rhombohedral Na2Pb(OH)6 (space group R-3)
functional: DFT-HSE06
computed E_g: 4.0 eV

orthorhombic PdSiSe (space group Pca21)
functional: DD-RSH-CAM with spin-orbit coupling
computed E_g: 0.2 eV

monoclinic Ag2Ge13O24 (space group Pm)
functional: DFT-r2SCAN
computed E_g: 0.0 eV

orthorhombic CaAlO(BO3) (space group Ccc2)
functional: DFT-HSE06
computed E_g: 6.6 eV

WMoO6 (space group P21/c)
functional: DFT-HSE06
computed E_g: 2.9 eV

tetragonal MgZn4Te5 (space group I-4)
functional: DD-RSH-CAM with spin-orbit coupling
computed E_g: 2.7 eV

tetragonal LiIn2GaAs2Te2 (space group P-4m2)
functional: DFT-HSE06
computed E_g: 1.2 eV

triclinic BiB7O12 (space group P1)
functional: DFT-HSE06
computed E_g: 6.3 eV